formula; space group; case; theory; remark; result
α-quartz SiO2; P3221; Mg on Si's site, charge -1, spin 1/2, about C1 symmetry, nucleus: O with 2 Si at 1.61 to 1.62 Å, 2.58 Å from the atom with the most spin; r2SCAN on HSE06 geometries; "HSE06, which gave the structure, may spread the hole too far; in a test radical the isotropic part was over 25% off the all-electron value"; "¹⁷O Fermi contact term -4.43 MHz; anisotropic ¹⁷O hyperfine coupling constant b (A∥ = a + 2b) -9.97 MHz"
monoclinic HfO2; P2_1/c; tungsten on the hafnium site, charge 0, spin 1, about C1 symmetry, nucleus: O with 1 W at 2.13 Å and 3 Hf at 2.14 to 2.25 Å, 2.13 Å from the atom with the most spin; HSE06; -; "¹⁷O Fermi contact term -0.30 MHz; anisotropic ¹⁷O hyperfine coupling constant b (A∥ = a + 2b) -2.62 MHz; e²qQ/h for ¹⁷O -1.94 MHz; quadrupolar asymmetry parameter η_Q 0.33; site spin magnetisation (Voronoi-cell integration) 0.057 electrons; l = 1 component of the spin population in the atom's PAW sphere 0.013 electrons"